Computed values

RuNi (R-3m), (11-20) surface, 5.2 Å film
functional: DFT (PBEsol)
workfunction: 4.7 eV

half-Heusler LuNiSb (F-43m), (110) facet, 6.6 Å thick
functional: DFT (PBE)
workfunction: 3.9 eV

L12 MnPt3 (Pm-3m), (111) surface, 8.9 Å film
functional: DFT (PBEsol)
workfunction: 5.3 eV

Ru, thin film exposing the (0001) face, ~9 Å thick, outermost Ru replaced by Pt
functional: DFT-LDA
workfunction: 5.8 eV

GeSSe, I_{Se} in a sheet, substitution level 1/12
functional: DFT-LDA
remark: doubtful
workfunction: 6.0 eV

monoclinic TaWS₂Te₂ (Cm), 2D form, 1 layer thick
functional: DFT-LDA
remark: doubtful
workfunction: 5.8 eV

monoclinic Hf₃Zr₂ (C2/m), (001) facet, 7.2 Å thick
functional: DFT-LDA
workfunction: 3.2 eV

rhombohedral CoAg (R-3m), (11-20) facet, 9.5 Å thick
functional: r2SCAN meta-GGA
workfunction: 4.1 eV

orthorhombic Mn₂ZnS₃ (Immm), (001) facet, 21.4 Å thick
functional: DFT (PBEsol)
remark: not the ground state
workfunction: 4.3 eV

rhombohedral VSiC₂ (R3m), (11-20) facet, 7.7 Å thick
functional: DFT (PBEsol)
workfunction: 4.5 eV

MnP-type NiSi (Pnma), (100) surface, 10.2 Å film
functional: r²SCAN+rVV10
workfunction: 5.0 eV
measured: NiSi (Pnma): work function 4.82 eV

trigonal TaNbC (P3m1), (11-20) facet, 7.8 Å thick
functional: rev-vdW-DF2
workfunction: 3.8 eV